Mn2HfO6 (manganese hafnium oxide) (space group P-31m, trigonal), temperature: 300 by r2SCAN+U => share of the heat-carrying phonons' scattering that is by four-phonon collisions at 300 K by the Boltzmann equation in r2SCAN+U 4.0 %, free path beyond which half of the heat is carried at 300 K by the Boltzmann equation in r2SCAN+U 107.9 nm
Y3Ga4Se (yttrium gallium selenide) (space group R-3m, rhombohedral) by r2SCAN meta-GGA => volume 22 Å³ per atom
Ti4Cu5Na10GeO20 (space group C2/m, monoclinic) by r2SCAN+U, with HSE06's ε∞ => static dielectric constant 26
Zr3W4N12 (zirconium tungsten nitride) (space group P4/nbm, tetragonal) by HSE06 hybrid DFT => calculated least direct gap 1.78 eV, calculated band gap with spin-orbit coupling 1.57 eV
TiZrLa2O4N2 (space group P21, monoclinic) by TASK => calculated excess of the least direct gap over the band gap in TASK 0.00 eV
intermetallic LaPr4Ga (space group P4/mmm, tetragonal) by r2SCAN meta-GGA (remark: 4f moments left out) => largest atomic moment 0.24 μB, magnetisation 0.00 T, size of the spin polarisation at Fermi level 0.00 %
CuGaGe2Te6 (space group C222) by HSE06 hybrid DFT => formation energy -0.2 eV per atom
intermetallic YCo4Ga (010) (space group Cmmm, orthorhombic) by r2SCAN meta-GGA => surface energy 1.6 J/m²
NaTiWCo2As3 (space group P3m1), temperature: 300 by Boltzmann equation in PET-MAD, on a structure that the potential relaxed and DFT didn't => mean lattice thermal conductivity at 300 K by the Boltzmann equation in a learned potential 6.96 W/(m K), lattice thermal conductivity in its best direction at 300 K by the Boltzmann equation in a learned potential 9.88 W/(m K), lattice thermal conductivity in its worst direction at 300 K by the Boltzmann equation in a learned potential 1.13 W/(m K), ratio of the best direction's lattice thermal conductivity to the worst's at 300 K by the Boltzmann equation in a learned potential 8.76, mean lattice thermal conductivity with one isotope of each element at 300 K by the Boltzmann equation in a learned potential 7.00 W/(m K), mean width of the phonons, as a share of their frequency, at 300 K by the Boltzmann equation in a learned potential 0.94 %
Mg13HgSi7 (magnesium mercury silicide) (space group R3, rhombohedral), temperature: 300, bands: hse06, carriers: holes, doping: 19 by strained cells' levels (r2SCAN, without spin-orbit coupling) => holes' deformation potential 2.8 eV
CdSbAs (space group Pna21, orthorhombic) by r2SCAN meta-GGA => shear modulus 19 GPa, Young's modulus 50 GPa
KIn3Cl6 (potassium indium chloride) (space group Pmc21, orthorhombic), (120) face by r2SCAN+rVV10 (remark: perhaps lowered by a distortion) => surface energy 0.1 J/m²
CaTa3O6 (calcium tantalum oxide) (space group Immm, orthorhombic) by r2SCAN, from the Fermi surface => mean plasma frequency 1.89 eV
Ca5Ga6O14 (calcium gallium oxide) (space group Cmc21, orthorhombic) by r2SCAN meta-GGA => bulk modulus 106 GPa
ZrTi3O8 (zirconium titanium oxide) (space group P2, monoclinic) by r2SCANh => magnetic moment 0.0 μB per atom
YNaSi2O (space group R-3m, rhombohedral) by r2SCAN meta-GGA => density 2.90 g/cm³, cohesive energy 4.90 eV/atom